DFT results

Compound, Space group, Theory, Specific heat cv at 298 K [J/(g K)]
monoclinic CuF2, -, DFT-r2SCAN, 0.625
orthorhombic BaAu2GeS4, I222, r²SCAN+rVV10, 0.250
monoclinic Li2CO3, -, DFT-r2SCAN, 1.24
tetragonal MgFe(SeO4)2, I-4m2, r²SCAN+U, 0.604